When titanium replacing aluminum (Ti_Al) in 2H-CuAlO2 (P63/mmc, #194) (1/18 substitution) is calculated with LDA (remark: doubtful: it includes the strain energy of another functional's geometry), the substitutional energy is 1.61 eV.

We ran PET-OMat-S (machine-learned potential) on zinc replacing platinum (Zn_Pt) in RhPtSi (rhodium platinum silicide) (F-43m, #216) (1/8 substitution) and found that its substitutional energy is 1.13 eV.

When sulfur replacing selenium (S_Se) (next to 3 Mg and 3 Sc) in MgScSe2 (magnesium scandium selenide) (P-3m1, #164) (1/18 substitution) is calculated with rMS-RPBEl, the substitutional energy is -0.29 eV.

We ran BEEF-vdW on platinum replacing silver (Pt_Ag) in phi-AgIn2 (1/8 substitution) and found that its substitutional energy is -1.00 eV.